Calculated properties

amorphous InGaZnO4 with a low mass density of 5.24 g cm⁻³, Ga atom (neighbours O at 1.82, 1.85 and 1.89 Å; nearest metal Zn at 2.71 Å; 1.74 Å from the defect) with the most spin in its sphere at an O vacancy (charge +1; the missing O was bonded to 1 In, 1 Ga and 1 Zn; nearest metals Ga at 1.7 Å, In at 2.2 Å, Zn at 3.0 Å, Zn at 3.4 Å and Zn at 3.8 Å) | LAK on r2SCAN geometries (remark: a learned potential made the glass; this form is never the stable one in HSE06) | local s spin magnetization inside the PAW sphere: 0.092 electrons | spin-up minus spin-down p occupancy of the atom's PAW sphere: 0.106 electrons | atomic d spin population ρd within the PAW radius: 0.002 electrons